Simulation summary

DFT-HSE06 run on Hf1 O2 (P4₂/nmc), point defect F_O, 12.5% F-doped, under -3% (001) epitaxial strain (remark: doubtful: the moment doesn't fit the electron count, so bands are partly filled on this k-mesh) finished: calculated widest gap in the density of states around EF = 4.578 eV, calculated HOMO-LUMO energy gap ΔEHL = 0.000 eV, total magnetization of the cell = 0.853 μB, largest single-site spin moment (m_max) = 0.204 μB; vs expt.: undoped Hf1 O2 (phase not stated): band gap = 5.9 eV
DFT-PBEsol run on ordered Ge₀.₅Si₀.₅O₂(010) surface (P2₁2₁2), 9.4 Å thick film finished: E_vac − E_CBM = 4.28 eV
DFT-PBEsol run on O4 Ta1 W1(100) surface (Cmmm), 10.5 Å thick film finished: D(E) averaged from about 0.2 eV below to about 0.2 eV above EF = 0.432 states/eV per atom
PBE+rVV10L run on C (Fmmm), N substituting for C, 1 in 48 (remark: doubtful: it includes the strain energy of another functional's geometry) finished: energy of substitution = 0.62 eV
HSE06@PBE run on GaAlTe2 (P3m1), sheet, 1 layer finished: calculated band gap Eg = 2.51 eV
DFT-PBE run on Mo2 Nb2 W3 (Fmm2) finished: D(E) averaged from about 0.4 eV below to about 0.4 eV above EF = 0.585 states/eV per atom
r²SCAN+rVV10 run on GeO (P4/nmm), sheet, 5 layers finished: E_vac − E_CBM = 3.87 eV
DFT-r2SCAN run on Pd5AuAl9 (P31m), far pair finished: D(E) averaged from about 0.4 eV below to about 0.4 eV above EF = 0.205 states/eV per atom, pair binding energy (negative = bound) = 0.059 eV
DFT (LDA) run on ordered Sn₀.₆₂₅Si₀.₃₇₅ (P-43m) finished: K0 = 60 GPa
DFT-PBEsol run on As3 K5 Sr2 (I4/mmm) finished: Voigt–Reuss–Hill shear modulus = 12.00 GPa, Young's modulus E in the Hill approximation = 30.10 GPa, elastic tensor component C11 = 37.36 GPa, elastic tensor component C12 = 16.42 GPa, elastic tensor component C13 = 11.36 GPa
HSEsol run on Al1 Ga5 P6 (P3m1), neutral point defect v_Ga (site 1 of 5), 48-atom host supercell (remark: doubtful: the moment doesn't fit the electron count, so bands are partly filled on this k-mesh) finished: calculated widest gap in the density of states around EF = 1.153 eV, calculated HOMO-LUMO energy gap ΔEHL = 0.000 eV, total magnetization of the cell = 1.516 μB, largest single-site spin moment (m_max) = 0.313 μB
PET-MAD-S 1.6 (machine-learned potential) run on C1 Hf3 N2 (Immm) finished: softest optical mode frequency at q = 0 (negative if unstable) = 120.7 1/cm
DFT-PBEsol run on Cr1 K1 S7 Sb2 (C2) finished: average distance between Sb and its 4 nearest neighbours = 2.374 Å
DFT-PBE run on Ga1 In1 O3(0001) surface (R-3), 14.1 Å thick film (remark: doubtful: it includes the strain energy of another functional's geometry) finished: surface energy σ = 1.11 J m-2
DFT-PBEsol run on LaLuTa2O8 (P2) finished: average distance between Lu and its 8 nearest neighbours = 2.371 Å, average distance between La and its 8 nearest neighbours = 2.458 Å
DFT (LDA) run on ordered Hf₀.₅Zr₀.₅O₂(010) surface (Pmmn), 7.1 Å thick film finished: surface energy σ = 1.41 J m-2